Simulation summary

CsLiSe [P4/nmm]
functional: DFT-PBEsol
Debye temperature Θ_D from the average sound velocity: 188.4 K

CaSnO3 [Cmcm]
functional: DFT-PBEsol
Debye temperature Θ_D from the average sound velocity: 514.5 K

triclinic AlGaMgSe2Te2 [No. 1]
functional: DFT-PBEsol
Debye temperature Θ_D from the average sound velocity: 209.6 K

trigonal In6N3PAs2 [No. 157]
functional: DFT-PBEsol
Debye temperature Θ_D from the average sound velocity: 253.3 K

rhombohedral NbZrC2 [No. 160]
functional: DFT-PBEsol
Debye temperature Θ_D from the average sound velocity: 565.3 K

orthorhombic In2Cs [No. 74]
functional: DFT-PBEsol
Debye temperature Θ_D from the average sound velocity: 136.4 K

rhombohedral Al2InSc2N5 [No. 160]
functional: DFT-PBEsol
Debye temperature Θ_D from the average sound velocity: 784.6 K

Zn2GeSiP4 [I-4]
functional: DFT-PBEsol
Debye temperature Θ_D from the average sound velocity: 458.9 K

rhombohedral CuPdBaSi [No. 160]
functional: DFT-PBEsol
Debye temperature Θ_D from the average sound velocity: 236.7 K

monoclinic RaS2 [No. 15]
functional: DFT-PBEsol
Debye temperature Θ_D from the average sound velocity: 154.0 K

trigonal Ca3S2Se [No. 164]
functional: DFT-PBEsol
Debye temperature Θ_D from the average sound velocity: 409.2 K

Ta3RuCN3 [Pm]
functional: DFT-PBEsol
Debye temperature Θ_D from the average sound velocity: 546.5 K